* 4H-SiC, B–F defect pair (B_Si–Fᵢ), 4H polytype, charge 0, Cs symmetry, local vibrational mode: the 3rd highest of 4, in a phonon gap: DFT-r2SCAN (remark: its lab check passed, but had no case like this; the structure may be metastable in r2SCAN) harmonic wavenumber 715 cm-1, harmonic wavenumber (¹⁰B in place of ¹¹B at the defect's B) 719 cm-1
* adsorbed CCO on Mo(111): rev-vdW-DF2 (remark: this method missed its lab check) formation energy (against CH4(g), H2O(g) and H2(g)) 1.29 eV
* H atom transfer from adsorbed SiH₂N(CH₃)₂ to the Si-terminated TaSi₂(101̄2) surface, leaving SiHN(CH₃)₂*: rev-vdW-DF2 (remark: not checked against measurements) reaction energy (each species adsorbed separately) -0.06 eV
* AlN(10-10), with one NH2 on each top Al and one H on each top N, band of the bend of NH bonded to three Al (the lower in wavenumber of 2 such; 2 modes per cell) at the reacting site before the step N-H* + HfCl4 → N-HfCl3* + HCl, 0.9 nm² cell: DFT-PBEsol (remark: not checked against measurements; rough, from few k-points) infrared intensity (per cell, summed over both in-plane directions) 650 km/mol
* gaseous BeCl, name: beryllium monochloride: ωB97M-V//ωB97X-D3(BJ) change in the cation's energy on relaxing from the neutral's geometry -0.10 eV, change in the anion's energy on relaxing from the neutral's geometry -0.08 eV
* a-HfO₂ slab with 6.7 surface OH per nm², reaction O-H* + HfCp(NMe2)3 → O-Hf(C5H5)(NMe2)2* + HNMe2 (HfCp(NMe2)3 = (cyclopentadienyl)tris(dimethylamido)hafnium) at a full inhibitor layer of butyltrihydroxysilane (bound by Si(nBu)(OH)3 + OH* → SiC4H11O3* + H2O; 4.2 per nm²), less one molecule per cell,, 1.19 nm² cell: ωB97M-V//r2SCAN+rVV10 (remark: not checked against measurements; a lower path may exist; from a constrained structure, not a true saddle; one patch of a glass that a learned potential made; the reference layer relaxed to a lower form) transition-state energy (relative to the separated reactants) 3.24 eV, activation barrier (from the adsorbed state) 4.32 eV, shift of the transition-state energy by the inhibitor (inhibited less uninhibited surface, each at its best site) 5.04 eV
* reaction W(OH)F₄* + H* → WF₄* + H₂O* on the W(110) surface: rev-vdW-DF2 (remark: the saddle is only one stage's, and another may be higher; DFT didn't follow the whole path) W-O distance in the transition state (breaking bond) 2.13 Å, O-H distance in the transition state (forming bond) 1.17 Å, magnitude of the transition state's imaginary frequency (rigid slab) 975 cm-1, net Bader charge on the adsorbate in the transition state -1.09 e, zero-point correction to the forward barrier -0.05 eV
* P_Al substitutional defect at the Σ5 (310)[001] symmetric tilt GB in CuAl₂ (θ), most stable site, one solute atom per 0.91 nm²: DFT-r2SCAN shortest P-Al distance from the solute 2.42 Å, Bader charge of the P solute -2.07 e, Voronoi volume of the P solute 16.5 Å³
* cubic ZnSe, Na interstitial defect: r2SCAN with HSE06 band edges (remark: a lower state may be missing) highest stable charge 1 e, lowest stable charge 0.00 e
* bare Ru(0001), reaction RuO4 → RuO3* + O* at a full inhibitor layer of aniline (bound by aniline → C6H6N* + ½ H2; 1.9 per nm²), 1.57 nm² cell: r2SCAN+rVV10 (remark: not checked against measurements) reaction energy (from the separated reactants to the adsorbed products) -6.00 eV
* amorphous In-Ga-Zn-O (In:Ga:Zn = 1:2:1), O atom (neighbours Zn at 1.90 Å (which has 4 O), In at 2.15 Å (5 O), In at 2.16 Å (6 O); 5.32 Å from the defect) at an O vacancy holding one H (charge 0; as H on metal; the missing O was bonded to 1 In and 2 Ga; nearest metals Ga at 1.9 Å, Ga at 1.9 Å, Zn at 3.0 Å, Ga at 3.1 Å and Ga at 3.2 Å): HSE06 on r2SCAN geometries (remark: not checked against measurements; a learned potential made the glass; this form is never the stable one in HSE06) isotropic ¹⁷O hyperfine coupling -71.4 MHz, principal ¹⁷O hyperfine value (smallest in size) -61.3 MHz, principal ¹⁷O hyperfine value (middle in size) -62.0 MHz, principal ¹⁷O hyperfine value (largest in size) -90.9 MHz
* freestanding (101)-oriented tetragonal ZrO₂ (P42/nmc) thin film with a thickness of 5 cation layers, indexed on a 3.6 × 3.6 × 5.2 Å cell, with 3 H2O taken up on each face per 45 Å² cell: r2SCAN+rVV10 (remark: not checked against measurements) mean bond length of OH bound to 2 cations (at the surface) 2.23 Å, mean Bader charge of OH bound to 2 cations (at the surface) -0.72 e, mean bond length of OH bound to 3 cations (at the surface) 2.34 Å, mean Bader charge of OH bound to 3 cations (at the surface) -0.71 e, mean bond length of H2O bound to 1 cation (at the surface) 2.38 Å, mean Bader charge of H2O bound to 1 cation (at the surface) -0.01 e